First-principles data

When substitutional Ga on the Ge site (next to 1 Ge and 3 Si) in SnGe2Si5 [P3m1] (on 1 of 8 sublattice sites) is calculated with DFT-PBEsol, the ΔE_sub is 0.04 eV. We ran MACE-MPA-0 (machine-learned potential) on TaNbP2O10 [P4mm] and found that its K0 is 101 GPa. We ran MACE-MPA-0 (machine-learned potential) on a sheet of α-GeSe [Pnma] (1 layer) (remark: doubtful: it includes the strain energy of another functional's geometry) and found that its E_f is -0.21 eV atom⁻¹. We ran DFT-PBEsol on the Nb4CrN5(001) surface [I4/mmm] (11.0-Å-thick slab) (remark: not the ground state; doubtful) and found that its magnetic moment is 0.30 Bohr magnetons per atom. When WO3 [P4/nmm] is calculated with DFT-r2SCAN, the E_f is -2.30 eV atom⁻¹. When WO3 (P21/c) is measured, the formation enthalpy is -201.45 kcal/mol (298 K, yellow form). We ran DFT-PBE on the Na4IrO4(001) surface [I4/m] (9.5-Å-thick slab) and found that its degree of spin polarisation around EF is 11.27 %. We ran r2SCAN+D3(BJ) on neutral B on the C site (next to 1 C and 8 Nb) in Nb6BC3 [C2] (30-atom supercell) and found that its DOS near EF (about ±0.4 eV) is 0.364 states/eV per atom. We ran DFT (LDA) on a neutral W vacancy in WMoSeTe3 [P3m1] (24-atom cell) and found that its net spin magnetisation per cell is 0.000 μB and its max. atomic spin moment ms is 0.000 μB. We ran DFT-PBEsol on a neutral C vacancy in rock-salt TaC [Fm-3m] (32-atom cell) and found that its DOS near EF (about ±0.4 eV) is 0.323 states/eV per atom. We ran DFT-PBEsol on the Ge2SiC(11-20) surface [P3m1] (5.4-Å-thick slab) and found that its workfunction is 5.01 eV. When β-brass (CuZn) [Pm-3m] is calculated with DFT-PBEsol, the DOS near EF (about ±0.2 eV) is 0.243 states/eV per atom and the avg. Fermi velocity vF is 13.51 10⁵ m/s. We ran PET-MAD-S 1.6 (machine-learned potential) on a 2D sheet of Sc3Sb2AsSe3Te6 and found that its E_f is -0.82 eV atom⁻¹. We ran SevenNet-0 (machine-learned potential) on Cs3CoF6 [Fm-3m] (remark: not the ground state) and found that its average volume per atom is 21.1 Å^3/atom. When the Al2CS(11-20) surface [R-3m] (4.8-Å-thick slab) is calculated with DFT-PBEsol, the DOS near EF (about ±0.2 eV) is 0.260 states/eV per atom. We ran DFT-PBEsol on the Ti2AgZn(110) surface [P4/mmm] (4.0-Å-thick slab) and found that its average nearest-neighbour interatomic distance is 2.672 Å, its slab thickness between the outermost nuclei is 1.926 Å and its smallest interatomic separation is 2.643 Å. When the KSnAs(10-10) surface [P6_3mc] (7.1-Å-thick slab) is calculated with DFT-r2SCAN, the electron affinity χ is 2.73 eV.